Formula  Space group  System  Theory  Remark  Result
Ba4Zr3TiO12  I4mm, No. 107  neutral O-site vacancy (VO), Wyckoff 2a, (x, y, z) = (0, 0, 0.51), O-rich chemical potentials  r2SCAN  -  formation energy before relaxation 6.74 eV
As2SeS2  P21/c  N on Se's site  r2SCAN+rVV10 with HSE06 band edges  -  transition level ε(+1/0) measured from the VBM 0.22 eV; transition level ε(+1/0) measured down from the CBM 1.57 eV; transition level ε(0/-1) measured from the VBM 0.63 eV; transition level ε(0/-1) measured down from the CBM 1.17 eV
BAs  F-43m  Zr migration by the vacancy mechanism, zinc-blende, on B's site, paired with a vacancy of B, charge -2  r2SCAN  -  barrier to long-range migration in three dimensions 2.91 eV
ZrMn4Al8 (101)  I4/mmm, No. 139  terminated by a half layer of Al, with Al and Mn2Al2 beneath  r2SCAN  -  work function Φ 4.26 eV
double perovskite Sr2InTaO6 (10-1)  -  O-terminated, with O and O beneath  r2SCAN  -  occupied surface-state energy relative to the VBM 0.81 eV; energy of the lowest unoccupied surface state below the CBM 0.95 eV; isotropic part of the surface stress tensor (positive for tension) 1.2 N/m
CrTeBr  P3m1, No. 156  -  r2SCAN+rVV10  -  magnetic polarization J 0.44 T
Sr8Cu3In4N5 (011)  Immm, No. 71  Sr-terminated, with In beneath  r2SCAN  -  work function Φ 2.94 eV
Ru0.062Ba0.938O  Fm-3m, No. 225  random alloy  r2SCAN  -  atomic volume 20.8 Å^3/atom
Mg2GaPN4  Pmn2_1, No. 31  Ga and Mg on each other's sites, charge: 0  r2SCAN  -  energy cost of swapping two nearby atoms 0.17 eV
CuAuGa2O4  P-6m2, No. 187  O-site vacancy (VO), Wyckoff site 2h, x = 1/3, y = 2/3, z = 0.32, optimal growth conditions for forming this defect  r2SCAN with HSE06 band edges  further charges may be stable  energy of formation for net charge 0 with the electron chemical potential at the VBM 1.77 eV
Sr3CaO4  Cmmm  (221) surface, ending in SrCaO2 over Sr2O2, from the bulk band edges  r2SCAN  -  VBM depth below vacuum 4.07 eV
hexagonal Li3P  -  Er dopant on a Li site (ErLi), 2b site (0, 0, 0.25)  HSE06  further charges may be stable; 4f levels left out  transition level ε(+2/+1) measured from the VBM 1.16 eV; transition level ε(+2/+1) measured down from the CBM 0.14 eV; transition level ε(+1/0) measured from the VBM 1.27 eV; transition level ε(+1/0) measured down from the CBM 0.04 eV
skippenite (Bi2TeSe2)  R-3m, No. 166  N dopant on a Te site (NTe)  r2SCAN+rVV10 with HSE06 band edges  -  transition level ε(+1/-1) measured from the VBM 0.14 eV; transition level ε(+1/-1) measured down from the CBM 1.06 eV
Rb2Hg2SnTe4  C2/m  F on Te's site, site 4i at 0.49 0 0.25, in the growth that favours it most  r2SCAN+rVV10 with HSE06 band edges  -  defect formation enthalpy with the Fermi energy at midgap 0.78 eV
MgSc2O4 (100)  Fd-3m, No. 227  terminated by a half layer of Mg, with Sc2O4 beneath  r2SCAN  -  occupied surface-state energy relative to the VBM 0.50 eV; isotropic part of the surface stress tensor (positive for tension) 0.3 N/m
La5Si3  I4/mcm  neutral La vacancy, site 4c at 0 0 0, La-rich  r2SCAN  -  formation energy 0.78 eV